Calculated properties

Q: What does ωB97M-V/SMD//B3LYP-D4 give for the first intermediate in the aqueous cleavage of the Hf-O bond of Hf(OH)3-OZr(OH)3 (a cluster model of doped or mixed HfO2) by H3PO4 (3 further explicit waters, etchant at 1 mol/L, a path on which the metal first binds the new group; at this point: with the bond whole and a new group other than water on the metal)?
A: The Wiberg bond order (WBO) of the hafnium–oxygen bond to the leaving group is 0.49.

Task: estimate the ωB97M-V/SMD//B3LYP-D4 result for the intermediate species in Hf–O bond rupture via F⁻ attack on HfF3-OHf(OH)3 (a molecular model of HfO2) in aqueous medium (3 further explicit waters, etchant at 1 mol/L, a path on which the metal first binds the new group; at this point: with the bond whole and a new group other than water on the metal).
Answer: Wiberg bond order (WBO) of the hafnium–oxygen bond to the leaving group 0.45, net atomic charge of the hafnium centre from intrinsic atomic orbitals 1.84 e and IAO charge on the leaving O -0.83 e

Task: estimate the ωB97M-V/SMD//B3LYP-D4 result for the second transition state in the aqueous cleavage of the Hf-O bond of Hf(OH)3-OTi(OH)3 (a cluster model of doped or mixed HfO2) by F⁻ (3 further explicit waters, etchant at 1 mol/L, a path on which the metal first binds the new group; at this point: Hf-O breaks).
Answer: Wiberg bond order (WBO) of the hafnium–oxygen bond to the leaving group 0.13, net atomic charge of the hafnium centre from intrinsic atomic orbitals 1.75 e and IAO charge on the leaving O -0.80 e